The band of the O-H stretch of hydrogen-bonded OH bonded to two Hf (one mode per cell) at the reacting site after the step OH* + EtSH → SEt* + H2O on HfO2(-111) (monoclinic, hydroxylated, terminal OH 2.3/nm², bridging OH 2.3/nm²) (simulation cell of 1.3 nm²) was studied in r2SCAN+rVV10 (remark: such values missed their lab check in r2SCAN+rVV10; the product may have lower forms), where its harmonic wavenumber equals 3254 cm-1 and its harmonic wavenumber with D in place of H equals 2372 cm-1.
Within HSE06 at r2SCAN's lattice, substitutional O in Si (charge 0, C2v symmetry, local vibrational mode: the highest of 2, an asymmetric Si-O-Si stretch) is found to have a harmonic wavenumber (64-site cell, one k-point) of 836 cm-1.
The band of the bend of CH bonded to two C (the 6th highest in wavenumber of 6 such; one mode per cell) at the reacting site after the step O-H* + SiPh(OMe)3 → O-SiPh(OMe)2* + MeOH on SiO2 (amorphous, surface OH: 4.1 nm⁻²) (simulation cell of 1.5 nm²) was studied in DFT (PBEsol) (remark: such values missed their lab check in r2SCAN+rVV10; one small patch, and a learned potential made the glass; the product may have lower forms), where its harmonic wavenumber equals 841 cm-1.
The band of the rock of CH3 bonded to N (mixed with the rock of CH3 bonded to C; the 3rd highest in wavenumber of 3 such; 3 modes per cell) at the reacting site after the step Hf(NEtMe)4 → Hf(NEtMe)3* + NEtMe* on bare (0001) facet of β-phase Si3N4 (simulation cell of 1.5 nm²) was studied in DFT (PBEsol) (remark: such values missed their lab check in r2SCAN+rVV10; the product may have lower forms), where its harmonic wavenumber (intensity-weighted mean) equals 1035 cm-1.
Within r2SCAN+rVV10, the band of the O-H stretch of hydrogen-bonded OH bonded to two Al (mixed with the O-H stretch of weakly hydrogen-bonded OH bonded to two Al; the highest in wavenumber of 3 such; one mode per cell) at the reacting site after the step O-H* + SiMe3Cl → O-SiMe3* + HCl on surface-hydroxylated α-Al2O3(0001) with bridge-bonded OH at an areal density of 15.3 nm⁻² (simulation cell of 1.4 nm²) (remark: such values missed their lab check in r2SCAN+rVV10; the product may have lower forms) is found to have a harmonic wavenumber of 3842 cm-1 and a harmonic wavenumber with D in place of H of 2796 cm-1.
The band of the bend of OH bonded to three Y (the higher in wavenumber of 2 such; 6 modes per cell) on hydroxylated bixbyite Y2O3(111), with 3.1 bridging OH per nm² (1.9 nm² cell) was studied in DFT (PBEsol) (remark: such values missed their lab check in r2SCAN+rVV10), where its harmonic wavenumber (intensity-weighted mean) equals 570 cm-1.